C6H12O in Pc / r2SCAN+rVV10 / average Bader volume of C 7.9 Å³ / average Bader volume of H 6.3 Å³ / average Bader volume of O 16.0 Å³
AmSb in Fm-3m / r2SCAN+rVV10 / average Bader volume of Am 23.9 Å³ / average Bader volume of Sb 39.8 Å³